Computed values

At the ωB97M-V/SMD//B3LYP-D4 with 12 explicit outer waters level, [Ru(CH3N5)(OH)(H2O)4]2+ (solvent: water) (octahedral, doublet, ligand bound by 1 ring N, protonated at ring N; ligand, in any protonation state: 5-aminotetrazolate) shows a total charge on the outer waters from IAO population analysis of 0.58 e.

According to ωB97M-V/SMD//B3LYP-D4 with 12 explicit outer waters, aqueous-phase [SnCl2(OH)3(H2O)]− (octahedral, S = 0) has a total charge on the outer waters from IAO population analysis of -0.16 e.

At the ωB97M-V/SMD//B3LYP-D4 with 12 explicit outer waters level, [Mn(NH3)6]2+ (solvent: water) (octahedrally coordinated, sextet spin state) shows a total charge on the outer waters from IAO population analysis of 0.13 e.

At the ωB97M-V/SMD//B3LYP-D4 with 12 explicit outer waters level, the [Sn(C2H3N3)(OH)(H2O)2]⁺ cation in water (seesaw, singlet, ligand bound by 1 ring N, protonated at ring N; ligand, in any protonation state: 1,2,4-triazole) shows a total charge on the outer waters from IAO population analysis of 0.08 e.

According to ωB97M-V/SMD//B3LYP-D4 with 12 explicit outer waters, the [Cu(C6H15NO3)(H2O)]⁺ cation in water (roughly tetrahedral, singlet, ligand bound by 2 alcohol OH and 1 amine N, protonated at alcohol O and coordinated alcohol O ×2; ligand, in any protonation state: triethanolamine) has a total charge on the outer waters from IAO population analysis of 0.13 e.

At the ωB97M-V/SMD//B3LYP-D4 with 12 explicit outer waters level, the [Ru(C3H5NO2S)(H2O)3]⁺ cation in water (octahedral, doublet, ligand bound by 1 amine N, 1 carboxyl O and 1 thiol S; ligand, in any protonation state: L-cysteinate) shows a total charge on the outer waters from IAO population analysis of 0.26 e.

According to ωB97M-V/SMD//B3LYP-D4 with 12 explicit outer waters, aqueous-phase [Bi(C2H5O7P2)(OH)(H2O)4]− (pentagonal bipyramidal, singlet, ligand bound by 2 phosphoryl O, protonated at alcohol O and phosphoryl O; ligand, in any protonation state: 1-hydroxyethane-1,1-diphosphonate) has a total charge on the outer waters from IAO population analysis of -0.26 e.

At the ωB97M-V/SMD//B3LYP-D4 with 12 explicit outer waters level, aqueous-phase [Cu(C2H4NO2)2]− (T-shaped, singlet, ligand bound by 2 amine N and 1 carboxyl O; ligand, in any protonation state: glycinate) shows a total charge on the outer waters from IAO population analysis of -0.49 e.

At the ωB97M-V/SMD//B3LYP-D4 with 12 explicit outer waters level, aqueous-phase [NbOCl2(OH)2(H2O)]− (octahedral, S = 0) shows a total charge on the outer waters from IAO population analysis of -0.07 e.

According to ωB97M-V/SMD//B3LYP-D4 with 12 explicit outer waters, aqueous [Ag(C6H4N3)(H2O)] (linear, singlet, ligand bound by 1 ring N; ligand, in any protonation state: benzotriazole) has a total charge on the outer waters from IAO population analysis of -0.03 e.

According to ωB97M-V/SMD//B3LYP-D4 with 12 explicit outer waters, the [Fe(NH3)(OH)(H2O)3]⁺ cation in water (trigonal bipyramidal, quintet) has a total charge on the outer waters from IAO population analysis of 0.15 e.

At the ωB97M-V/SMD//B3LYP-D4 with 12 explicit outer waters level, the [Ag(CH2N5)(H2O)] species in an aqueous medium (linear, singlet, ligand bound by 1 ring N; ligand, in any protonation state: 5-aminotetrazolate) shows a total charge on the outer waters from IAO population analysis of -0.08 e.

According to ωB97M-V/SMD//B3LYP-D4 with 12 explicit outer waters, aqueous [GeF6]²⁻ (octahedral, singlet) has a total charge on the outer waters from IAO population analysis of -0.34 e.

At the ωB97M-V/SMD//B3LYP-D4 with 12 explicit outer waters level, [ZrCl2(H2O)6]2+ (solvent: water) (dodecahedral ligand environment, total spin 0) shows a total charge on the outer waters from IAO population analysis of 0.74 e.

At the ωB97M-V/SMD//B3LYP-D4 with 12 explicit outer waters level, aqueous-phase [Al(C6H4O2)2(H2O)2]− (octahedral, singlet, ligand bound by 4 phenolic O; ligand, in any protonation state: catecholate) shows a total charge on the outer waters from IAO population analysis of -0.16 e.

At the ωB97M-V/SMD//B3LYP-D4 with 12 explicit outer waters level, the [CoF2(H2O)4] species in an aqueous medium (octahedral structure, 2S + 1 = 4) shows a total charge on the outer waters from IAO population analysis of -0.02 e.